First-principles data

At the r2SCAN+rVV10 level, the band of the Si-O stretch of OH bonded to Si (2 modes per cell) at the reacting site before the step Hf-O-H* + SiH(NMe2)3 → Hf-O-SiH(NMe2)2* + HNMe2 (earlier: HfCl4 binds at O-H and loses Cl as HCl, then H2O replaces the grafted group's Cl with OH, releasing HCl (three times)) on α-cristobalite SiO₂(101) with a single-silanol density of 4.9 nm⁻² (lateral cell size 1.6 nm²) (remark: such values missed their lab check in r2SCAN+rVV10) shows a lowest harmonic normal-mode frequency within the band of 934 cm⁻¹ and a ν̃_harm of the band's highest-wavenumber component of 960 cm⁻¹.